the Ti-V-Pd compound TiVPd14 (space group P4/mmm) was studied in r2SCAN, where its volume equals 14.8 Å³/atom.
the Ti-Nb-Co compound Ti4NbCo3 (space group Pmmm) was studied in r2SCAN, where its volume equals 14.2 Å³/atom.
the La-Co-Zn compound La5Co2Zn (space group I4/mcm) was studied in r2SCAN, where its volume equals 27.0 Å³/atom.
BaSr5Po6 (space group C2/m) was studied in r2SCAN+rVV10, where its volume equals 40.5 Å³/atom.
PdCs2BrCl3 (space group Amm2) was studied in r2SCAN+rVV10, where its volume equals 37.0 Å³/atom.
the gold bismuth antimonide Au3Bi5Sb (space group P31m) was studied in r2SCAN+rVV10, where its volume equals 27.4 Å³/atom.
Within r2SCAN, the Y-Ru-Bi compound Y4RuBi (space group C2/c) is found to have a volume of 28.7 Å³/atom.
Within r2SCAN+U, VSi2O6 (space group C2/c) is found to have a volume of 11.4 Å³/atom.
Within r2SCAN, the Sr-Ru-In compound SrRuIn4 (space group Cmcm) is found to have a volume of 24.5 Å³/atom.
the manganese cobalt arsenide Mn3CoAs2 (space group P-4m2) was studied in r2SCAN, where its volume equals 14.9 Å³/atom.
Tl2Ge3Br8 (space group C2/m) was studied in r2SCAN+rVV10, where its volume equals 33.2 Å³/atom.
Within r2SCAN, MgPd9Cu2 (space group P4/mmm) is found to have a volume of 14.5 Å³/atom.